Computed values

Compound  Case  Functional  Result
second transition state in the aqueous cleavage of the Si-C bond of Si(CH2SiH3)2(OH)-CH2SiH3 (a cluster model of SiC or SiCO) by F⁻  3 further explicit waters, etchant at 1 mol/L, associative path; at this point: Si-C breaks and H transfer  B3LYP-D4/C-PCM  r(Si–C_leaving) 2.715 Å; magnitude of the imaginary frequency ν‡ 292 cm⁻¹
first transition state in the aqueous cleavage of the Si-C bond of Si(OH)3-CH3 (a cluster model of a low-k organosilicate) by acid hydrolysis with H3O⁺  3 further explicit waters, etchant at 1 mol/L, dissociative path; at this point: Si-C breaks and H transfer  B3LYP-D4/C-PCM  r(Si–C_leaving) 1.994 Å; magnitude of the imaginary frequency ν‡ 615 cm⁻¹
gaseous SiEt  -  PBE0-D3(BJ)  r(Si-C) between the central atom and the ligand 1.890 Å; q(Si) of the central atom, IAO 0.26 e; central-atom Si charge from Bader charge analysis 0.72 e
first transition state in the aqueous cleavage of the Si-C bond of Si(CH2SiH3)2F-CH2SiH3 (a cluster model of SiC or SiCO) by water  3 further explicit waters, in pure water, associative path; at this point: Si-O forms  B3LYP-D4/C-PCM  r(Si–C_leaving) 1.923 Å; magnitude of the imaginary frequency ν‡ 88 cm⁻¹; silicon–oxygen separation along the forming bond 2.010 Å; ∠(incoming group···central atom–leaving group) 84 degrees
Si(OH)3–CH2Si(OH)3 molecule in water  before any attack on the bond shown by the dash  B3LYP-D4/C-PCM  r(Si–C_leaving) 1.850 Å
second transition state in the aqueous cleavage of the Si-C bond of Si(CH3)2(OH)-CH3 (a cluster model of a low-k organosilicate) by HF  3 further explicit waters, etchant at 1 mol/L, dissociative path; at this point: Si-F forms  B3LYP-D4/C-PCM  r(Si–C_leaving) 3.281 Å; magnitude of the imaginary frequency ν‡ 77 cm⁻¹; silicon–fluorine separation along the forming bond 3.188 Å; ∠(incoming group···central atom–leaving group) 64 degrees
gaseous Si(vinyl)F3  name: trifluoro(vinyl)silane  ωB97X-D3(BJ)  silicon–carbon distance (centre to ligand) 1.827 Å; silicon–fluorine distance (centre to ligand) 1.583 Å; C-Si-F bond angle (min.) 110 degrees; largest angle subtended at Si by C and F 112 degrees; smallest F–Si–F valence angle 106 degrees; ∠(F–Si–F)_max 108 degrees
second transition state in the aqueous cleavage of the Si-C bond of Si(OH)3-CH(SiH3)2 (a cluster model of SiC or SiCO) by OH⁻  3 further explicit waters, etchant at 1 mol/L, associative path; at this point: Si-C breaks and H transfer  B3LYP-D4/C-PCM  r(Si–C_leaving) 2.699 Å; magnitude of the imaginary frequency ν‡ 141 cm⁻¹
gaseous Si(CH2tBu)Cl3  -  PBE0-D3(BJ)  r(Si-C) between the central atom and the ligand 1.855 Å; r(Si-Cl) between the central atom and the ligand 2.045 Å; q(Si) of the central atom, IAO 1.14 e; central-atom Si charge from Bader charge analysis 2.89 e
gas-phase insertion Si(CH3)3(N(CH3)2) + SiH2 → CH3N(CH3)Si(CH3)2SiH2CH3  -  ωB97X-D3(BJ)  interatomic distance of the former Si–C bond in the product 3.47 Å; Mayer bond index for the cleaved Si-C bond in the product 0.00; Si-Si distance (new bond in the product) 2.33 Å; Si-Si Mayer bond order (new bond in the product) 0.93; length of the newly formed Si–C bond in the product 1.88 Å; Mayer bond order of the product's new silicon–carbon bond 1.11
Ni(CH2CHCH2)2 + SiH2Cl2 → Ni(CH2CHCH2)Cl + SiH2ClCH2CHCH2 TS (ligand exchange, gas phase)  singlet path  ωB97X-D3(BJ)  interatomic distance R(Si-C) of the incipient bond 2.51 Å; Mayer bond index for the forming Si-C bond 0.29
transition state of the gas-phase reaction CoCp(CO)2 + SiCl(OSiH3)3 → CoCl(CO)2 + Si(OSiH3)3(cyclo[CHCHCHCHCH])  triplet path; second reactant: a molecular model of a chloride; surface modeled: silica  ωB97X-D3(BJ)  interatomic distance R(Si-C) of the incipient bond 2.28 Å; Mayer bond index for the forming Si-C bond 0.42
the second intermediate in the aqueous cleavage of the Si-C bond of Si(OH)3-CH2SiH3 (a cluster model of SiC or SiCO) by HF with H3O⁺  3 further explicit waters, etchant at 1 mol/L, its parts already together, dissociative path; at this point: with the bond broken and nothing in its place  B3LYP-D4/C-PCM  r(Si–C_leaving) 3.623 Å
the transition state of the gas-phase ligand exchange AlH(CH3)2 + SiH2I2 → AlH(CH3)I + SiH2ICH3  singlet path  ωB97X-D3(BJ)  interatomic distance R(Si-C) of the incipient bond 2.17 Å; Mayer bond index for the forming Si-C bond 0.64
first transition state in the aqueous cleavage of the Si-C bond of Si(CH3)2(OH)-CH3 (a cluster model of a low-k organosilicate) by acid hydrolysis with H3O⁺  3 further explicit waters, etchant at 1 mol/L, dissociative path; at this point: Si-C breaks and 2 H transfers  B3LYP-D4/C-PCM  r(Si–C_leaving) 2.019 Å; magnitude of the imaginary frequency ν‡ 898 cm⁻¹
second transition state in the aqueous cleavage of the Si-C bond of Si(OH)3-CH3 (a cluster model of a low-k organosilicate) by two HF  3 further explicit waters, etchant at 1 mol/L, its parts already together, associative path; at this point: Si-C breaks and 2 H transfers  B3LYP-D4/C-PCM  r(Si–C_leaving) 2.068 Å; magnitude of the imaginary frequency ν‡ 1058 cm⁻¹